First-principles data

Formula; Space group; System; Functional; Remark; Top optical phonon [cm-1]
Sn2Ge3S2Se3; R3m; -; DFT (PBEsol); "doubtful: it relaxed to a cell whose proportions differ from the given one's by over 8%; without LO-TO splitting"; 239
rhombohedral AlC3Nb2Ti; R3m, No. 160; -; MACE-MPA-0 (machine-learned potential); without LO-TO splitting; 593
gamma-TiCu; P4/nmm; +2.4% biaxial strain in the (100) plane, other dimensions held; r2SCAN meta-GGA; without LO-TO splitting; 291
ThSe2Cl2; C2/m; -3% biaxial strain in the (001) plane; HSE06+D3(BJ); without LO-TO splitting; 305